DFT results

gaseous GaH3(thf)⁺, doublet, cation of: trihydrido(tetrahydrofuran)gallium by ωB97X-D3(BJ) => max Hirshfeld ρ_spin (one lone H on the central Ga) 0.33, Hirshfeld spin population on the tetrahydrofuran ligand 0.03
gaseous GaH3(NCMe)⁺, doublet, cation of: (acetonitrile)trihydridogallium by ωB97X-D3(BJ) => max Hirshfeld ρ_spin (one lone H on the central Ga) 0.33, Hirshfeld spin population on the acetonitrile ligand 0.02